## rutile GeO2 (P42/mnm), (001) surface, 7.2 Å film
DFT (PBEsol) results
avg. NN distance r_NN: 1.831 Å
film thickness measured between the outermost atomic centers: 6.111 Å

## rhombohedral LaOF(11-20) surface, thickness t = 8.0 Å
DFT (PBEsol) results
avg. NN distance r_NN: 2.351 Å
film thickness measured between the outermost atomic centers: 6.092 Å
minimum interatomic distance: 2.284 Å

## fcc Pd(1 1 0) surface, thickness t = 7.0 Å
DFT (PBE) results
avg. NN distance r_NN: 2.705 Å
film thickness measured between the outermost atomic centers: 5.388 Å
minimum interatomic distance: 2.694 Å

## CoCu2 (I4/mmm), (001) surface, 16.5 Å film
DFT (PBEsol) results
avg. NN distance r_NN: 2.449 Å
film thickness measured between the outermost atomic centers: 14.61 Å
minimum interatomic distance: 2.449 Å

## trigonal BaSi₂(11-20) surface, thickness t = 4.1 Å
DFT (PBE) results
remark: doubtful
avg. NN distance r_NN: 2.719 Å
minimum interatomic distance: 2.291 Å

## ordered SnS₀.₅Se₀.₅(11-20) surface (R-3m, no. 166), thickness t = 4.1 Å
DFT (PBEsol) results
avg. NN distance r_NN: 2.650 Å
film thickness measured between the outermost atomic centers: 2.088 Å
minimum interatomic distance: 2.617 Å

## BaTeS₂(1 0 0) surface (P-42₁m, no. 113), thickness t = 14.4 Å
DFT (r2SCAN) results
avg. NN distance r_NN: 2.628 Å
film thickness measured between the outermost atomic centers: 13.72 Å
minimum interatomic distance: 2.400 Å

## ordered Mg₀.₂₅Cd₀.₇₅S₀.₅Se₀.₅(0 1 0) surface (Cm, no. 8), thickness t = 10.5 Å
DFT (PBEsol) results
avg. NN distance r_NN: 2.488 Å
film thickness measured between the outermost atomic centers: 8.970 Å
minimum interatomic distance: 2.372 Å

## Al₄CuRu(1 0 0) surface (I422, no. 97), thickness t = 9.0 Å
DFT (PBE) results
avg. NN distance r_NN: 2.522 Å
film thickness measured between the outermost atomic centers: 7.408 Å
minimum interatomic distance: 2.494 Å

## ordered Hf₀.₅Zr₀.₅S₂(0 1 0) surface (P2₁/c, no. 14), thickness t = 9.4 Å
DFT (PBEsol) results
avg. NN distance r_NN: 2.467 Å
film thickness measured between the outermost atomic centers: 8.730 Å
minimum interatomic distance: 2.424 Å

## TaN, (11-20) thin film, around 7 angstroms thick, outermost tantalum swapped out for molybdenum
DFT (PBE) results
avg. NN distance r_NN: 2.138 Å
distance between the outermost atomic planes: 5.578 Å
first-neighbor distance from a substitutional site to the film's host atoms: 2.043 Å

## zinc blende InSb(1 1 0) surface (F-43m, no. 216), thickness t = 9.4 Å
DFT (PBE) results
avg. NN distance r_NN: 2.857 Å
film thickness measured between the outermost atomic centers: 7.654 Å
minimum interatomic distance: 2.845 Å

## NiFe₄(1 1 0) surface (I4/m, no. 87), thickness t = 9.0 Å
DFT (PBE) results
avg. NN distance r_NN: 2.437 Å
film thickness measured between the outermost atomic centers: 7.926 Å
minimum interatomic distance: 2.417 Å

## Ag(1 1 0) surface (Fm-3m, no. 225), thickness t = 17.6 Å
DFT (PBE) results
avg. NN distance r_NN: 2.898 Å
film thickness measured between the outermost atomic centers: 15.97 Å
minimum interatomic distance: 2.868 Å

## α-GeSe (Pnma, no. 62), two-dimensional crystal, 2 ML
rev-vdW-DF2 results
avg. NN distance r_NN: 2.559 Å
distance between the outermost atomic planes: 8.145 Å
mean interlayer d-spacing: 5.548 Å

## Nb₂Ta₂HfC₅(0 1 0) surface (Imm2, no. 44), thickness t = 9.0 Å
DFT (PBEsol) results
avg. NN distance r_NN: 2.146 Å
film thickness measured between the outermost atomic centers: 6.808 Å
minimum interatomic distance: 2.039 Å

## GaBSb₂(11-20) surface (R3m, no. 160), thickness t = 4.0 Å
DFT (PBE) results
avg. NN distance r_NN: 2.328 Å
film thickness measured between the outermost atomic centers: 2.988 Å
minimum interatomic distance: 2.207 Å

## Co₂P(0 1 0) surface (Pnma, no. 62), thickness t = 6.9 Å
DFT (PBEsol) results
avg. NN distance r_NN: 2.175 Å
film thickness measured between the outermost atomic centers: 5.283 Å
minimum interatomic distance: 2.148 Å

## ScTaGa2As2 (F222), (110) surface, 8.8 Å film
DFT (PBEsol) results
avg. NN distance r_NN: 2.583 Å
film thickness measured between the outermost atomic centers: 9.784 Å
minimum interatomic distance: 2.443 Å

## Zr₂HfCN₂(0 1 0) surface (Immm, no. 71), thickness t = 9.2 Å
DFT (PBE) results
avg. NN distance r_NN: 2.206 Å
film thickness measured between the outermost atomic centers: 7.001 Å
minimum interatomic distance: 2.123 Å

## WTa(0 1 0) surface (Cmme, no. 67), thickness t = 9.2 Å
DFT (r2SCAN) results
avg. NN distance r_NN: 2.738 Å
film thickness measured between the outermost atomic centers: 6.933 Å
minimum interatomic distance: 2.682 Å

## ordered In₀.₅Al₀.₅P(11-20) surface (P3m1, no. 156), thickness t = 18.0 Å
DFT (PBEsol) results
avg. NN distance r_NN: 2.399 Å
film thickness measured between the outermost atomic centers: 16.72 Å
minimum interatomic distance: 2.317 Å

## HfTi3, (0001) film, about 9 Å thick, with Al for the outermost Hf
DFT (PBEsol) results
avg. NN distance r_NN: 2.736 Å
distance between the outermost atomic planes: 7.051 Å
first-neighbor distance from a substitutional site to the film's host atoms: 2.861 Å

## Co2GaAs, (001) film, about 9 Å thick (on the ordered crystal's own axes), with Ni for the outermost Co
DFT (PBE) results
avg. NN distance r_NN: 2.353 Å
distance between the outermost atomic planes: 7.998 Å
first-neighbor distance from a substitutional site to the film's host atoms: 2.355 Å